Simulation summary

Task: estimate the G0W0@ωB97X-D3(BJ)//ωB97X-D3(BJ) result for gaseous RhCp(C2Me2)(CO) (name: (2-butyne)(carbonyl)(cyclopentadienyl)rhodium) (remark: not checked against measurements).
Answer: ionization energy of occupied level 25, counted from the highest, degenerate levels grouped 26.9 eV and ionization energy of occupied level 26, counted from the highest, degenerate levels grouped 33.7 eV

Q: What does G0W0@ωB97X-D3(BJ)//ωB97X-D3(BJ) give for gaseous Ir(EtCp)(cod) (name: (1,5-cyclooctadiene)(ethylcyclopentadienyl)iridium) (remark: not checked against measurements)?
A: The ionization energy of occupied level 25, counted from the highest, degenerate levels grouped is 20.9 eV, the ionization energy of occupied level 26, counted from the highest, degenerate levels grouped is 21.6 eV, the ionization energy of occupied level 27, counted from the highest, degenerate levels grouped is 22.4 eV, the ionization energy of occupied level 28, counted from the highest, degenerate levels grouped is 23.7 eV, the ionization energy of occupied level 29, counted from the highest, degenerate levels grouped is 24.7 eV and the ionization energy of occupied level 30, counted from the highest, degenerate levels grouped is 25.4 eV.